Calculated properties

| formula | functional | remark | thermodynamic threshold energy at 0 K [eV] |
|---|---|---|---|
| the gas-phase dissociative ionization e⁻ + GeCl2(NMe2) → GeCl2 + NMe2⁺ (rearranged) + 2 e⁻ | CCSD(T)//ωB97X-D3(BJ) | not checked against measurements | 7.03 |
| gas-phase dissociative ionization e⁻ + LaCl3(NMe3) → LaCl3 + NMe3⁺ + 2 e⁻ | PBE0-D3(BJ)//ωB97X-D3(BJ) | not checked against measurements | 9.04 |
| gas-phase dissociative electron attachment e⁻ + SeMePh → SeMe + Ph⁻ | r2SCAN-D4//ωB97X-D3(BJ) | not checked against measurements | 2.13 |
| the gas-phase dissociative electron attachment e⁻ + PH(NEtMe)2 → PH(NEtMe) + NEtMe⁻ | CCSD(T)//ωB97X-D3(BJ) | not checked against measurements | 2.26 |